Simulation summary

Calculations on the (001) surface of Co7GeSi17 in P21/m (slab: large) with RPBE yield an adsorption energy of H by RPBE of -0.24 eV, an adsorption energy of S by RPBE of -0.66 eV and an adsorption energy of H less that of S by RPBE of 0.43 eV.
Calculations on SnPt6Ti in No. 123 with RPBE yield an adsorption energy of H by RPBE of -0.54 eV, an adsorption energy of CO by RPBE of -1.41 eV and an adsorption energy of H less that of CO by RPBE of 0.86 eV.
With RPBE, we obtain for half-Heusler SnNiTi (100) an adsorption energy of H by RPBE of -0.61 eV.
With RPBE, we obtain for Co7Si18 (0001) in No. 166 (slab: large) an adsorption energy of H by RPBE of -0.67 eV, an adsorption energy of S by RPBE of -0.99 eV and an adsorption energy of H less that of S by RPBE of 0.32 eV.
Calculations on Ga3Pt9Er2 (110) in No. 63 with RPBE yield an adsorption energy of H by RPBE of -0.32 eV, an adsorption energy of OH by RPBE of -0.44 eV and an adsorption energy of H less that of OH by RPBE of 0.13 eV.
With RPBE, we obtain for the (100) surface of RhPd2As6 in P21/c an adsorption energy of H by RPBE of -0.01 eV.
Calculations on Sn3Pt2RhSr3 (11-21) in No. 189 (slab: large) with RPBE yield an adsorption energy of H by RPBE of -0.24 eV, an adsorption energy of CH3 by RPBE of 0.83 eV and an adsorption energy of H less that of CH3 by RPBE of -1.07 eV.
With RPBE, we obtain for Ni4Cu18Te15 (001) in No. 99 (slab: large) (remark: relaxed again to a volume 8% larger than its try's) an adsorption energy of H by RPBE of 0.29 eV, an adsorption energy of S by RPBE of -0.90 eV and an adsorption energy of H less that of S by RPBE of 1.19 eV.
Calculations on NiCo2Si6 in No. 71 (slab: large) with RPBE yield an adsorption energy of H by RPBE of -0.21 eV.
With RPBE, we obtain for NbTiO4 (11-1) in No. 7 (slab: large) an adsorption energy of H by RPBE of 0.03 eV.
Calculations on InAu7CuNb (001) in No. 8 with RPBE yield an adsorption energy of H by RPBE of 0.05 eV.
With RPBE, we obtain for the (010) surface of RhCuAl2 in Cmme an adsorption energy of H by RPBE of -0.07 eV.
With RPBE, we obtain for the (112) surface of TaNi5Be2 in P4/mmm an adsorption energy of H by RPBE of -0.53 eV, an adsorption energy of N by RPBE of -0.58 eV and an adsorption energy of H less that of N by RPBE of 0.05 eV.
With RPBE, we obtain for Ni18SiSb17 in No. 189 (slab: large) an adsorption energy of H by RPBE of -0.16 eV, an adsorption energy of S by RPBE of -0.78 eV and an adsorption energy of H less that of S by RPBE of 0.62 eV.
Calculations on Ta2TiLiN4 (0001) in No. 164 (slab: large) with RPBE yield an adsorption energy of H by RPBE of -0.64 eV.
With RPBE, we obtain for the (0001) surface of Fe2As in R-3m (slab: large) an adsorption energy of H by RPBE of -0.58 eV, an adsorption energy of Cl by RPBE of -0.83 eV and an adsorption energy of H less that of Cl by RPBE of 0.25 eV.